{"compound": "wurtzite AlN", "system": "nearest-neighbor Ti_Al–Ca_Al pair, charge -1, spin 1/2, about Cs symmetry, nucleus: Al with 4 N at 1.86 to 1.90 Å, 3.15 Å from the atom with the most spin, mean of 2 alike", "method": "DD-PBE0 on HSE06 geometries", "remark": "the isotropic part lacks core polarization", "isotropic ²⁷Al hyperfine coupling a [MHz]": 13.9, "axial ²⁷Al hyperfine coupling b (A∥ = a + 2b) [MHz]": 1.03}
{"compound": "θ-Al2O3", "space_group": "C2/m", "system": "Si on Al's site, charge 0, spin 1/2, on the Al site with 4 O at a mean 1.77 Å, about C1 symmetry, nucleus: Al with 6 O at 1.86 to 2.00 Å, 3.29 Å from the atom with the most spin", "method": "r2SCAN on HSE06 geometries", "remark": "this charge is never the stable one; the isotropic part lacks core polarization", "isotropic ²⁷Al hyperfine coupling a [MHz]": 50.5, "axial ²⁷Al hyperfine coupling b (A∥ = a + 2b) [MHz]": 2.20}